Calculations on cubic perovskite potassium niobium oxide (+2.25% (001) biaxial strain, out-of-plane dimension fixed) with GW (G₀W₀@PBEsol) yield a calculated minimum direct energy gap of 3.121 eV.
With PET-OMat-S (machine-learned potential), we obtain for BaSrZr$_2$O$_6$ (Fm$\bar{3}$m) a shear modulus (VRH average) of 90.72 GPa, a Hill Young's modulus E$_H$ of 226.5 GPa, a stiffness matrix element C11 of 296.1 GPa, a stiffness matrix element C12 of 76.78 GPa, a stiffness matrix element C44 of 79.89 GPa and a ν$_{VRH}$ of 0.248.